In4AlP2Sb3 [Imm2, #44], (010) slab, t_film = 6.6 Å; HSE06; surface energy: 0.6 J/m²
TiPtNiZn [I-4m2, #119], (100) slab, t_film = 5.7 Å; rMS-RPBEl (remark: doubtful: it includes the strain energy of another functional's geometry); surface energy: 2.1 J/m²
MgTiAu4 [P4/mmm, #123], (110) slab, t_film = 4.8 Å; HSE12s (remark: doubtful: it includes the strain energy of another functional's geometry); surface energy: 1.1 J/m²
FePt4Pd [P4/mmm], (110) surface, 7.7 Å film; MACE-MPA-0 (machine-learned potential); surface energy: 2.0 J/m²